Computed values

At the DFT-PBEsol level, a (100) thin film of LaCoSi (about 8 Å thick (on the ordered crystal's own axes), with Ga for the outermost Si) shows a mean distance to the nearest neighbour of 2.450 Å, a height between the outermost atoms of 6.474 Å and a distance from a replaced site to the nearest atom of the rest of the film of 2.393 Å.
According to DFT-r2SCAN, a (110) slab of PbSnTe2 (P4/mmm) (6.4 Å film) has a mean distance to the nearest neighbour of 2.946 Å, a distance between the film's outermost nuclei of 3.330 Å and a shortest distance between two atoms of 2.894 Å.
At the DFT-PBE level, a (11-20) slab of TaWMo (P3m1) (11.3 Å film) shows a mean distance to the nearest neighbour of 2.707 Å, a distance between the film's outermost nuclei of 9.106 Å and a shortest distance between two atoms of 2.661 Å.
According to DFT-PBEsol, the (010) surface of In2AlP2Sb (Imm2) (4.2 Å film) has a mean distance to the nearest neighbour of 2.465 Å, a distance between the film's outermost nuclei of 5.374 Å and a shortest distance between two atoms of 2.375 Å.
According to DFT-PBE, a (010) slab of MnP-type PtSi (5.4 Å film) has a mean distance to the nearest neighbour of 2.396 Å, a distance between the film's outermost nuclei of 3.502 Å and a shortest distance between two atoms of 2.382 Å.
According to rev-vdW-DF2, a sheet of graphite (C) (P63/mmc) (5 layers) has a mean distance to the nearest neighbour of 1.425 Å, a height between the outermost atoms of 13.37 Å and a mean spacing of the layers of 3.341 Å.
According to DFT-PBE, a (110) thin film of TaTiRu2 (about 9 Å thick, with Ni for the outermost Ru) has a mean distance to the nearest neighbour of 2.552 Å, a height between the outermost atoms of 6.587 Å and a distance from a replaced site to the nearest atom of the rest of the film of 2.466 Å.
At the DFT-PBE level, a (010) slab of Pb2TiSnO6 (Amm2) (16.0 Å film) shows a mean distance to the nearest neighbour of 2.039 Å, a distance between the film's outermost nuclei of 15.85 Å and a shortest distance between two atoms of 1.763 Å.